First-principles data

tetragonal HfSrO3 (space group I4/mcm, #140), cadmium substitutional on strontium (Cd_Sr), site fraction 1/8
functional: HSE
remark: doubtful: the cell's symmetry or starting geometry may have kept it from a lower structure
substitution energy E_sub: 4.82 eV

ZnSb2 (space group P43212), Cd substituting for Zn, 1 in 8
functional: GGA-PBEsol
substitution energy E_sub: 0.13 eV